Computed values

CrPd14Ga (space group P4/mmm) by v2-sregTM => near-Fermi-level density of states (DOS, window half-width ≈ 0.4 eV) 1.245 states/eV per atom, spin polarization ratio near the Fermi energy 16.17 %, largest on-site spin moment 3.054 μ_B
RbNa2AuO2 (space group Pnnm), Na-site Pb (Pb_{Na}), 1 in 16 by GGA-PBEsol => total spin moment per cell 1 μ_B, largest on-site spin moment 0.104 μ_B
Ga3Al2N3As2 (space group R3m), Sn substituting for As (next to 4 Ga), 25% Sn by rev-vdW-DF2 => near-Fermi-level density of states (DOS, window half-width ≈ 0.4 eV) 0.184 states/eV per atom
Mg2WPd9 (space group P4/mmm) by HSE06 hybrid DFT => cell volume per atom 15.1 Å^3/atom
Co3CuAu5In6 (space group P31m), middle pair by HISS (remark: doubtful) => total spin moment per cell 12.11 μ_B
HfRhAl(100) surface (space group Pnma), 12.6 Å film by r²SCAN+SOC => near-Fermi-level density of states (DOS, window half-width ≈ 0.2 eV) 0.481 states/eV per atom
LaScCu2O4 (space group C2/m) by HSE06 hybrid DFT => calculated energy gap 3.60 eV
Cu2NiAsS4 (space group I-42m) by HISS => calculated energy gap 0.00 eV
ZrO2 (space group Pbcn) by GGA-PBEsol => electron effective mass m* 1.53 m₀
Na2TiO3 (space group C2/c) by LAK (remark: doubtful: it includes the strain energy of another functional's geometry) => E_f -2.75 eV per atom [experiment: Na2TiO3 (A): formation enthalpy = -1576.1 kJ/mol (298 K)]
MgScNO (space group P4/mmm), neutral Mg vacancy, 32-atom cell by HSE06 hybrid DFT => calculated max. energy gap near EF 2.057 eV, calculated energy gap between occupied and unoccupied states 0.000 eV
Y2CoNi3Ga4 (space group P-4m2) by HSE06 hybrid DFT => near-Fermi-level density of states (DOS, window half-width ≈ 0.4 eV) 0.459 states/eV per atom